Computed values

Formula	Symmetry	Method	Remark	Result
KAuSe2 (potassium gold selenide)	P4/mbm	HSE06	-	theoretical smallest valence-to-conduction band separation at the same k-point 1.95 eV
RbPaS3 (rubidium protactinium sulfide)	Pm-3m	HSE06	-	theoretical smallest valence-to-conduction band separation at the same k-point 2.10 eV
AgCoF5 (silver cobalt fluoride)	C2/m	r²SCAN+U	-	theoretical smallest valence-to-conduction band separation at the same k-point 1.11 eV
Ba11Sb4Se5	C2/m	HSE06	-	theoretical smallest valence-to-conduction band separation at the same k-point 0.70 eV
La3OsI3 (lanthanum osmium iodide)	P21/m	PBE	-	theoretical smallest valence-to-conduction band separation at the same k-point 0.15 eV
KI7O18	P3	HSE06	-	theoretical smallest valence-to-conduction band separation at the same k-point 4.31 eV; theoretical band gap in the presence of spin-orbit coupling 3.97 eV
Na3AuO2 (sodium gold oxide)	Fmmm	r2SCAN	-	theoretical smallest valence-to-conduction band separation at the same k-point 1.69 eV
BaAgSb (barium silver antimonide)	P-6m2	HSE06	-	theoretical smallest valence-to-conduction band separation at the same k-point 1.34 eV
Ca3Cu2O4I2	I4/mmm	r²SCAN+rVV10	-	theoretical smallest valence-to-conduction band separation at the same k-point 0.74 eV
RbMgBr3 (rubidium magnesium bromide)	P4/mbm	HSE06	-	theoretical smallest valence-to-conduction band separation at the same k-point 4.41 eV
RuO(SeO3)	C2/m	HSE06+D3	-	theoretical smallest valence-to-conduction band separation at the same k-point 2.27 eV; mass per unit volume 5.70 g/cm^3
Li4FeSbO6	C2	r2SCAN	-	theoretical smallest valence-to-conduction band separation at the same k-point 1.81 eV
LuAgOTe	P4/nmm	HSE06	-	theoretical smallest valence-to-conduction band separation at the same k-point 2.04 eV
PrSeS	P21/c	HSE06	4f levels left out	theoretical smallest valence-to-conduction band separation at the same k-point 1.42 eV
Li5Co3O8 (lithium cobalt oxide)	F222	r²SCAN+U	-	theoretical smallest valence-to-conduction band separation at the same k-point 1.45 eV
AcICl3	P21	HSE06	-	theoretical smallest valence-to-conduction band separation at the same k-point 2.68 eV